DFT-r2SCAN gives the Cs2GeF2Cl4 (100) surface (I4/mmm) (3.5 Å film) an electron affinity χ of 2.63 eV.
DFT-r2SCAN predicts that the (110) surface of CdPo (F-43m) (9.5 Å film) has an electron affinity χ of 4.01 eV.
DFT-PBEsol predicts that the (11-20) face of KBiS2 (potassium bismuth sulfide) (P-3m1) (8.1 Å film) has an electron affinity χ of 2.71 eV.
r²SCAN+D3(BJ) predicts that a freestanding sheet of In3Ga3S2Te4 (Cm) (1 layer) has an electron affinity χ of 3.95 eV.
r²SCAN+D3(BJ)-ATM predicts that a freestanding sheet of HfZrVS6 (hafnium zirconium vanadium sulfide) (Cm) (2 layers) has an electron affinity χ of 6.16 eV.
DFT-PBEsol predicts that the (100) face of BaSrSi (barium strontium silicide) (Pnma) (8.4 Å film) has an electron affinity χ of 1.85 eV.
r²SCAN+D3(BJ)-ATM gives a freestanding sheet of CuV2F12 (copper vanadium fluoride) (P-1) (1 layer) an electron affinity χ of 7.05 eV.
DFT-r2SCAN gives the (100) surface of FrCuO (Cmcm) (9.1 Å film) an electron affinity χ of 1.54 eV.
DFT-r2SCAN predicts that the (100) face of HgP2 (mercury phosphide) (Pna21) (9.8 Å film) has an electron affinity χ of 3.56 eV.
DFT (LDA) gives the (010) face of BaScAuSe3 (barium scandium gold selenide) (P21/m) (6.1 Å film) an electron affinity χ of 3.83 eV.
DFT-PBEsol gives the CoAsO4 (110) surface (Imma) (4.0 Å film) an electron affinity χ of 6.02 eV.
DFT-PBEsol predicts that the (010) surface of In3Ga2P4Sb (Cm) (8.2 Å film) has an electron affinity χ of 4.03 eV.